Calculated properties

formula	functional	remark	result
amorphous Ge41As25Se34	r²SCAN+rVV10	a learned potential made the glass	mass density ρm 4.856 g/cm^3; Young's modulus 36.081 GPa; average coordination number 3.077; average bond length 2.469 Å; E_form -0.041 eV/atom
amorphous Sb5Se87Te8	r²SCAN+rVV10	a learned potential made the glass	mass density ρm 4.504 g/cm^3; Young's modulus 13.645 GPa; average coordination number 2.084; average bond length 2.448 Å; E_form 0.072 eV/atom
non-crystalline Mg-Ta-Ni (32 at.% Ta and 7 at.% Ni, balance Mg)	r2SCAN meta-GGA	a learned potential made the glass; the alloy has partly unmixed; some cells are partly ordered	dens. 6.31 g/cm^3
glassy silicon phosphorus oxide (Si0.81P0.19O2.095)	r²SCAN+rVV10	a learned potential made the glass	dens. 2.30 g/cm^3
amorphous La54Ga10Ti5Te31 oxide	r²SCAN+rVV10	a learned potential made the glass	mass density ρm 5.802 g/cm^3; Young's modulus 65.240 GPa; mean cationic coordination number ⟨CN⟩ 5.777; average bond length 2.316 Å; E_form -2.709 eV/atom
glassy aluminum boron calcium silicon oxide (B/(Al+B+Ca+Si) = 0.22, Ca/(Al+B+Ca+Si) = 0.2, Si/(Al+B+Ca+Si) = 0.19)	r²SCAN+rVV10	a learned potential made the glass	dens. 2.71 g/cm^3
non-crystalline Fe-Co-Y (19 at.% Co and 13 at.% Y, balance Fe)	r2SCAN meta-GGA	a learned potential made the glass	dens. 7.10 g/cm^3
non-crystalline Mo-Co (24 at.% Co, balance Mo)	r2SCAN meta-GGA	a learned potential made the glass	mass density ρm 9.855 g/cm^3; average coordination number 12.816; average bond length 2.788 Å; E_form 0.293 eV/atom